Calculated properties

Formula	Space group	Functional	Remark	Density [g/cm³]
CsCl-type PdYb	-	r²SCAN	-	11.1
Mg3CuO4	Cmmm	r²SCAN	-	4.44
SrAg3Ge	I4mm	r²SCAN	-	7.10
SnAu2CaSe4	I222	r2SCAN+rVV10	elastically unstable	6.65
Nb2Ti	C2/m	r²SCAN	elastically unstable	7.31
Nb2P4O15	P-1	r²SCAN	-	3.04
Ti5Rh6Al	Immm	r²SCAN	-	8.44
SrNi2(PO4)2·2H2O	C2/m	r2SCAN+U	-	3.95
AgMnTeO6	P-31c	r²SCAN	-	6.08
USrBa2O6	Fm-3m	r²SCAN	-	6.53
In3SiF7	Cm	r2SCAN+rVV10	-	4.58
Nd5Si3C	P6_3/mcm	r²SCAN	-	5.98
Cr2P3O10	P2_1/m	r2SCAN+U	-	3.43
UIr2Si2	P4/nmm	r²SCAN	-	13.4
ZnMnSe2O8	I-4m2	r2SCAN+U	-	4.75
AuLaSr2	P4mm	r²SCAN	-	5.41